Simulation summary

hexagonal Ti3Nb2Ga3 [P63/mcm] was studied in r²SCAN, where its theoretical density equals 6.61 g/cm3, its E_hull (compound itself excluded from the hull) equals 63 meV per atom, its cohesive energy Ec equals 4.85 eV/atom and its density of states at the Fermi level equals 0.32 per eV per atom. Within r²SCAN, orthorhombic Nb3WB4 [Amm2] is found to have a theoretical density of 9.46 g/cm3, an E_hull (compound itself excluded from the hull) of -6 meV per atom, a cohesive energy Ec of 7.25 eV/atom and a density of states at the Fermi level of 0.29 per eV per atom.